Simulation summary

Compound & Space group & Theory & E$_{form}$ [eV per atom] & measured \\
\hline
Ti$_2$V$_2$C$_3$ & R$\bar{3}$m, No. 166 & DFT (r2SCAN) & -0.80 & - \\
farringtonite (tribasic magnesium phosphate) & - & DFT (r2SCAN) & -2.85 & formation enthalpy = -3780.7 kJ/mol (farringtonite, 298 K) \\
Co$_3$Pd & P6$_3$/mmc, No. 194 & DFT (r2SCAN) & 0.01 & - \\
gamma-magnesium orthogermanate & - & DFT (r2SCAN) & -2.57 & - \\
K$_2$BaMnV$_2$O$_8$ & P$\bar{3}$m1, No. 164 & hybrid DFT (HSE06) & -2.53 & - \\
RbZnBi & P6$_3$/mmc, No. 194 & r2SCAN+rVV10 & -0.36 & - \\
ordered Zr$_{0.75}$Ti$_{0.25}$O$_2$ & Fmm2, No. 42 & DFT (r2SCAN) & -3.62 & - \\
Fe$_3$Pt$_4$Al & Pmmm, No. 47 & DFT (r2SCAN) & -0.51 & - \\
SrCu3Hf4O12 & Im-3 & r2SCAN+U & -2.89 & - \\
YSb3Se6 & P21/m & r2SCAN+rVV10 & -0.75 & - \\
Gd2Cu(SO4)2(TeO3)2 & P-1 & r2SCAN+U & -2.06 & - \\
Ti$_2$ON & P4/mmm, No. 123 & DFT (r2SCAN) & -2.23 & - \\
perovskite CaMoO$_3$ & - & hybrid DFT (HSE06) & -2.43 & formation enthalpy = -296 kcal/mol (298 K) \\
CaMgAg & Pnma, No. 62 & DFT (r2SCAN) & -0.27 & - \\
cubic lanthanum(III) oxide & - & r2SCAN+U & -3.77 & La2O3 (A-type hexagonal, P-3m1): formation enthalpy = -3.7181 eV/atom \\
LiAu2Bi & Cmcm & r2SCAN+rVV10 & -0.26 & - \\
yttrium(III) nitrate & R3, No. 146 & DFT (r2SCAN) & -1.01 & - \\
ordered Hf$_{0.8}$Ti$_{0.2}$C & I4/m, No. 87 & DFT (r2SCAN) & -1.03 & - \\
arsenic(V) sulfide & Fdd2, No. 43 & r2SCAN+rVV10 & -0.08 & As2S5 (amorphous): formation enthalpy = -34.76 kcal/mol (298 K) \\
perovskite yttrium orthoscandate & - & DFT (r2SCAN) & -3.85 & - \\
half-Heusler YNiBi & F$\bar{4}$3m, No. 216 & DFT (r2SCAN) & -0.76 & - \\
Zn8Se7S & F-43m & r2SCAN+rVV10 & -0.84 & - \\
Ge$_2$Se$_3$ & R$\bar{3}$m, No. 166 & optB86b-vdW & -0.21 & - \\
Mg2C & Fm-3m & DFT (r2SCAN) & 0.16 & - \\